crystal, system, method, remark, segregation energy relative to a substitutional site in bulk NiSi (negative = favorable segregation) [eV]
Ni-site S at the (101) twin boundary in NiSi (MnP structure type), "replacing the most tightly squeezed nickel atom, one solute atom for every 1.01 nm²", r²SCAN, not checked against measurements, -1.48